DFT results

LaCl₃ in its bulk form (space group P63/m), etch reaction LaCl3(s) + H2O(g) → LaCl2(OH)(g) + HCl(g)
functional: rev-vdW-DF2//r2SCAN+rVV10
remark: only r2SCAN+rVV10 has a lab check's verdict
total reaction energy per atom removed: 3.64 eV